Simulation summary

Crystal; Space group; Case; Theory; Average DOS within approximately ±0.2 eV of the Fermi level [states/eV per atom]
HfGe; Fm3̄m, cubic; (0 0 1) face, 5.4 Å film; HSE; 0.280